Computed values

AlSn5Ge8Te14 [Cm], far pair; MACE-MPA-0 (machine-learned potential) (remark: doubtful: the cells may differ in a second way, such as a distortion that only some of them made, so their differences needn't come from the stated change); defect–defect interaction energy (negative if attractive): 0.207 eV
Ni4ZnO8 [R-3m], Co substituting for Ni (site 1 of 2), 1 in 8; r2SCAN (remark: not the ground state); average DOS within approximately ±0.4 eV of the Fermi level: 0.391 states/eV per atom; spin polarization near the Fermi level: 45.38 %; cell spin magnetic moment: 2.932 μ_B; largest on-site spin moment: 1.660 μ_B
SnCd3Se4 [I-42m, no. 121], point defect Li(Sn), 1 of 4 replaced; r2SCAN+D3(BJ); calculated widest DOS gap near the Fermi level EF: 0.888 eV; calculated energy of the lowest unoccupied state relative to the highest occupied state: 0.000 eV
(111)-oriented Ni8N surface [Fm-3m, no. 225], 4.1 Å thin film; PBEsol; specific surface energy: 2.29 J m⁻²
Zr2TiNb2N5 [I4mm]; SevenNet-0 (machine-learned potential); C44: 65.91 GPa; ν_VRH: 0.354; longitudinal wave speed cL in a polycrystal: 7.746 km s⁻¹; transverse acoustic velocity vT in polycrystalline form: 3.680 km s⁻¹; ΘD (elastic): 547.8 K
(100)-oriented VNbO5 surface [P4/nmm, no. 129], 10.2 Å thin film; PBEsol; CBM depth below vacuum: 5.60 eV
Ti2FeO5 [P-1, no. 2], point defect N(O) (next to 2 Fe and 2 Ti), 1 of 20 replaced; CAM-B3LYP (remark: doubtful); calculated widest DOS gap near the Fermi level EF: 3.863 eV
AlB2 [P6/mmm, no. 191], point defect P(B), 1 of 48 replaced; PBEsol; average DOS within approximately ±0.4 eV of the Fermi level: 0.134 states/eV per atom
(001)-oriented NiBa2O4 surface [I4/mmm, no. 139], 6.4 Å thin film; LDA (remark: doubtful: it includes the strain energy of another functional's geometry); specific surface energy: 0.42 J m⁻²
In5Zr4Sc [P4/mmm, no. 123]; r2SCAN+D3(BJ); volume: 21.6 Å^3/atom
ZrNi2Si [P63/mmc], (10-10) surface, 10.2 Å film; LDA; workfunction: 3.86 eV
Nb3Au [Pm-3n]; r2SCAN; cell length a: 5.213 Å [measured: a = 5.203 Å (W3O type (cP8), polycrystal, X-ray diffraction)]